* beta-molybdenum digermanide, Al-for-Ge substitution, substituted fraction x = 1/18: r2SCAN+SOC density of states within about 0.4 eV of the Fermi level 0.246 states/eV per atom
* Cd3BPO7 (Cm): PBEsol (remark: doubtful) hole mass (harmonic mean over directions) 1.745 m_e
* TaWO4 (Pmn21), (100) surface, 5.5 Å film: HSE06 calculated band gap 0.99 eV
* Y-Ni-Cu-Al compound Y3Ni2CuAl3 (No. 189), (10-10) slab, slab thickness = 6.0 Å: MACE-MPA-0 (machine-learned potential) surface energy 1.34 J/m2
* In1 S3 Si1 (No. 162): LDA (remark: doubtful: it includes the strain energy of another functional's geometry) formation energy -0.68 eV/atom
* Ag1 In3 Ir1 Pt1 Y3 (No. 143): r2SCAN density of states within about 0.4 eV of the Fermi level 0.524 states/eV per atom
* Ag1 F1 Sr1 Te1 (100) surface (No. 129), slab thickness = 10.7 Å: HISS calculated smallest direct gap 1.615 eV
* Mg2 S1 Te1 (110) surface (No. 122), slab thickness = 4.3 Å: TPSS electron affinity 2.82 eV
* Mo3 Re1 S4 Se4 (No. 25): HSE06+D3(BJ) density of states within about 0.4 eV of the Fermi level 0.177 states/eV per atom
* GaSiTe4 (I-4): vdW-DF2 density of states within about 0.4 eV of the Fermi level 0.631 states/eV per atom
* Mg2ZrTiN4 (magnesium zirconium titanium nitride) (No. 10), neutral Zr-site vacancy, periodic cell with 48 atoms: PBEsol (remark: doubtful: the moment doesn't fit the electron count, so bands are partly filled on this k-mesh) net spin moment of the cell 0.625 μB, largest spin moment on one atom 0.080 μB
* Mo2Fe (Fmmm): PBEsol (remark: doubtful: the cells may differ in a second way, such as a distortion that only some of them made, so their differences needn't come from the stated change) volume 13.5 Å³/atom
* Ta3B2 (tantalum boride) (No. 127), Sb-for-Ta substitution (12-fold site), substituted fraction x = 1/18: HSE12s density of states within about 0.4 eV of the Fermi level 0.235 states/eV per atom
* O4 Sb1 Sc1 (001) surface (No. 14), slab thickness = 7.9 Å: LDA ionization energy 6.86 eV
* Ti4CoIr3Ge4 (Pm): PET-OMat-S (machine-learned potential) shear modulus (Hill average) 66.63 GPa, Young's modulus (Hill average) 177.8 GPa, highest zone-centre vibration of the computed cell 294.7 cm⁻¹, energy of mixing from TiIrGe and TiCoGe in the Pnma structure 2.406 meV/atom, Poisson's ratio (Hill average) 0.335, longitudinal speed of sound in a polycrystal 5.119 km/s
* Ba8Ca (I4/mmm), (100) surface, 12.8 Å film: r2SCAN work function 2.33 eV